Calculated properties

Task: estimate the HSE06 + SOC result for hole carriers in Cu₃PS₄ (I-42m).
Answer: Seebeck coefficient at 300 K (doping 1e+18 per cm³) 593 μV/K, Seebeck coefficient at 300 K (doping 1e+19 per cm³) 399 μV/K, Seebeck coefficient at 300 K (doping 1e+20 per cm³) 232 μV/K and Seebeck coefficient at 300 K (doping 1e+21 per cm³) 117 μV/K

Q: What does r2SCAN + SOC give for CB electrons in alpha-MgO₄S?
A: The Seebeck coefficient at 300 K (doping 1e+18 per cm³) is -404 μV/K, the Seebeck coefficient at 300 K (doping 1e+19 per cm³) is -213 μV/K and the Seebeck coefficient at 300 K (doping 1e+20 per cm³) is -68 μV/K.

Task: estimate the r2SCAN + SOC result for electrons in ZnAl2TeSe3 (P1).
Answer: Seebeck coefficient at 300 K (doping 1e+18 per cm³) -326 μV/K, Seebeck coefficient at 300 K (doping 1e+19 per cm³) -151 μV/K and Seebeck coefficient at 300 K (doping 1e+20 per cm³) -62 μV/K

Q: What does HSE06 + SOC give for hole carriers in BaMgO₄Si (P6₃) (remark: The holes are so heavy that they may hop rather than move in bands, which the calculation assumes)?
A: The Seebeck coefficient at 300 K (doping 1e+18 per cm³) is 769 μV/K, the Seebeck coefficient at 300 K (doping 1e+19 per cm³) is 570 μV/K, the Seebeck coefficient at 300 K (doping 1e+20 per cm³) is 372 μV/K and the Seebeck coefficient at 300 K (doping 1e+21 per cm³) is 175 μV/K.